Calculated properties

1. hexagonal La₂O₃ (No. 164), indium on the lanthanum site (InLa): r2SCAN with HSE06 band edges (remark: a further charge may be stable; the carriers may be the host's own; a charge may not be stable) highest stable charge q 2 e
2. W(CO)₆ on hydroxylated β-Ga₂O₃(010) with 5.8 nm⁻² terminal and 5.8 nm⁻² bridging OH, molecular adsorption, coverage 0.73 nm⁻²: r2SCAN+rVV10 d_min(H···O) for O-H···O hydrogen bonds donated by the surface 2.07 Å, largest adsorption-induced change in W-C bond length -0.033 Å
3. wurtzite GaN (No. 186), interstitial oxygen atom (Oᵢ), net charge: +1, unpaired electrons: 1: r2SCAN + T-matrix (remark: not checked against measurements; the defect's scattering is probably a little low; a charged defect's resonance can depend on the cell's size; leaves out scattering by the defect's spin or reorientation) lowest resonant phonon-scattering frequency, sharp or broad, from the scattering phase shifts 4.0 THz
4. oxygen vacancy near the interface between Al₂O₃ and As-terminated In₀.₅Ga₀.₅As(001), 1.3 Å into the amorphous Al2O3 from interface 2, the lower As-terminated (001) face of In0.5Ga0.5As against Al2O3, at a site bonded to 3 Al, Fermi level at the VBM of In0.5Ga0.5As, against O2 molecules: HSE06 (remark: one site in one model; includes a wider rearrangement of the stack; not checked against measurements) formation energy, charge state +1 5.81 eV
5. aqueous-phase ligand exchange equilibrium [Rh(H₂O)₆]³⁺ + C₆H₅N₃ ⇄ [Rh(C₆H₅N₃)(H₂O)₅]³⁺ + H₂O, ligand, in any protonation state: benzotriazole: PBE0-D3(BJ)/SMD//B3LYP-D4 with no outer waters (remark: the same calculation in ωB97M-V/SMD missed its lab check; the method's mean absolute error on like measurements is 10.0 log units) log₁₀ K_bind (25 °C) 8.6
6. MgZnO₂ (Pmc2₁, No. 26), B dopant on a Zn site, an ordered alloy: r2SCAN boron Bader net charge at a total defect charge of +1 2.40 e
7. α-cristobalite SiO₂(101) slab bearing 4.9 single silanols (≡Si-OH) per square nanometer of surface, band of the Ga-O stretch of O bonded to Ga and Hf (the higher in wavenumber of 2 such; one mode per cell) at the reacting site after the step Hf-O-H* + GaMe3 → Hf-O-GaMe2* + CH4 (earlier: HfCl4 binds at O-H and loses Cl as HCl, then H2O replaces the grafted group's Cl with OH, releasing HCl (three times)), slab model with a cell area of 1.6 nm²: rev-vdW-DF2 (remark: not checked against measurements; the product may have lower forms) per-cell infrared absorption intensity for light polarized normal to the surface 1.1 km/mol
8. OsAl (Pm-3m), Au migration by the vacancy mechanism, on Os's site, paired with a vacancy of Os, rich limits set by the pure elements or spontaneous vacancies, ignoring other compounds: optB86b-vdW on r2SCAN geometries (remark: the same calculation in r2SCAN missed its lab check; an upper bound; diffusion in real samples may be far faster) activation energy of diffusion with equilibrium vacancies, Os-rich 4.14 eV, activation energy of diffusion with equilibrium vacancies, Al-rich 3.41 eV
9. interstitial H near the interface of amorphous La2O3 on amorphous SiO2, 5.3 Å into the amorphous La2O3 from interface 2, bonded to 1 O at charge +1, bonded to 3 La at charge -1: HISS (remark: one site in one model; shallow levels aren't counted) stable charge state at the a-La₂O₃ VBM 1 e, stable charge q with the Fermi energy at the amorphous La₂O₃ conduction-band edge -1 e
10. Si₀.₅Ge₀.₅(100)(2×1) with two H per dimer (one on each atom), etch step (*Ge)(*Si)(*SiH)GeH + HCl(g) → (*Ge)(*Si)GeHCl + *SiH2 (HCl breaking the Ge-Si dimer bond), Ge with H at 1.54 Å, Si at 2.40 and 2.46 Å and Ge at 2.44 Å in the initial state, 2.46 Å bond ruptured, 1.22 nm² per cell: transition-state theory on RPBE//r2SCAN+rVV10 (remark: r2SCAN+rVV10 missed its lab check on barriers; a lower path may exist; one random arrangement of the alloy) log10 of the forward rate per vacant site (s⁻¹) from the gas at a reactant partial pressure of 1 Torr and 25 °C -24.4, log10 of the forward rate per vacant site (s⁻¹) from the gas at a reactant partial pressure of 1 Torr and 250 °C -12.6, log10 of the forward rate per vacant site (s⁻¹) from the gas at a reactant partial pressure of 1 Torr and 600 °C -6.1
11. beta-Si₃N₄, phosphorus-oxygen pair (P_Si–Oᵢ), net magnetization 0 μB (q = +1), 1 μB (q = 0), metastable geometry for q = +1: r2SCAN (remark: it has rearranged away from the named sites; the pair isn't bound at some charges; one charge would lose its carrier to a band; such values missed their lab check) reorganisation energy λ for q = 0, starting at the q = +1 equilibrium geometry 3.83 eV
12. amorphous In-Ga-Zn oxide (In:Ga:Zn = 1:2:1), O atom (bonded to 1 In, 1 Ga and 1 Zn; 3.12 Å from the defect) at interstitial H (charge -1; as H on metal; nearest metals Zn at 1.7 Å, Ga at 1.9 Å, Zn at 2.4 Å, Ga at 2.5 Å and In at 3.4 Å): r2SCAN (remark: not checked against measurements; a learned potential made the glass; usually not the lowest form at this charge; without the cell's charged background, about 0.2 eV higher per unit of positive charge; with the core hole its sign may differ) initial-state ΔBE(O 1s) vs. the O mean in the defect-free film -0.68 eV, O 1s binding energy shift in the initial-state approximation, relative to the same atom without the defect -0.25 eV